DFT results

formula  case  functional  remark  γ_surf (mean of both faces) [J m-2]  energy above the bulk monoclinic (P21/c) polymorph [meV per cation]  total energy of the corresponding bulk phase relative to the bulk m-phase (P21/c) [meV per cation]
a free-standing (201) film of 7 cation layers cut from antipolar orthorhombic (Pbca) HfO2  indexed on a 10.0 × 5.2 × 5.0 Å cell, bare  one-shot HSE06 on r²SCAN+rVV10 orbitals and geometries  not checked against measurements  1.58  579.3  56.9